compound; space group; case; theory; atomic spin population (Voronoi partitioning) [electrons]
diamond cubic silicon; Fd-3m; Ruᵢ, charge -1, spin 1/2, about D2d symmetry, nucleus: Si with 4 Si at 2.35 to 2.36 Å, 5.94 Å from the atom with the most spin, mean of 4 alike; DD-PBE0 on HSE06 geometries; -0.002